Simulation summary

* fluorinated monoclinic HfO2(-111) with a surface F density of 18.3 × 10¹⁴ cm⁻², surface Hf atom (bonded to 3 O and 4 F, and to S of the adsorbate; 2.1 Å below the adsorbate-free surface's top heavy atom) beside intact adsorbed H2S, surface coverage 0.76 nm⁻²: r²SCAN ΔSCF on r²SCAN+rVV10 geometries (remark: its lab check passed, but had no case like this; the surface is metastable, as it has a lower form; its calibration, in a metal, may not carry over; a bond of the surface opens; less sure for a transition metal in a compound) core-level Hf 4f7/2 binding energy (from the vacuum level of the adsorbate-free surface, calibrated to one measured line) 24.75 eV